With rMS-RPBEl, we obtain for Sr substituting for Ba in Ba2AuGa3Al4 [P-4m2] (1 in 8) an electronic DOS in a window of about ±0.4 eV centered on the Fermi energy of 0.334 states/eV per atom.
With DFT-HSE06, we obtain for the point defect N_{i}[0] in tetragonal PtTi2 [No. 139] (supercell of 27 atoms) an electronic DOS in a window of about ±0.4 eV centered on the Fermi energy of 0.509 states/eV per atom.